Calculated properties

Task: estimate the r2SCAN result for the recoil ejection of MoCl5 from the surface of monolayer of MoS2, then modified (added Cl: 8.6 per nm²) (kick along the outward normal to the group MoCl5 as a whole, which has 1 Mo-S bond to the surface and whose Mo lies 1.66 Å below the highest atom, 1.40 nm² cell at 0 K) (remark: on a coarse k-mesh that may miss the band edges).
Answer: calculated electronic band gap of the surface slab before the recoil impulse 0.16 eV

Q: What does r2SCAN give for the recoil ejection of Cl from the surface of rearranged form of amorphous SiO2 with free OH, then modified (added HCl: 0.7 per nm²) (kick along the outward normal to the Cl atom, which has 1 Cl-Si bond to the surface and lies 0.33 Å below the highest atom, 1.45 nm² cell at 0 K) (remark: a learned potential made the glass; on a coarse k-mesh that may miss the band edges)?
A: The calculated electronic band gap of the surface slab before the recoil impulse is 6.35 eV.

Task: estimate the r2SCAN result for the recoil ejection of Ge from the surface of adsorbate-free rutile GeO2(110) (kick along the outward normal to the Ge atom, which has 6 Ge-O bonds to the surface and lies 1.09 Å below the highest atom, 1.07 nm² cell at 0 K) (remark: on a coarse k-mesh that may miss the band edges).
Answer: calculated electronic band gap of the surface slab before the recoil impulse 2.21 eV